DFT results

- 4H-SiC (P63mc), F on C's site next to vanadium (V, which isn't a vacancy) on Si's site, 4H polytype, charge +2, spin 1, on the hexagonal site of C and the quasi-cubic site of Si, about C1 symmetry, nucleus: Si with 4 C at 1.85 to 1.91 Å, 3.1 Å from the atom with the most spin, mean of 2 alike: PBEsol on HSE06 geometries atomic spin population (Voronoi partitioning) 0.011 electrons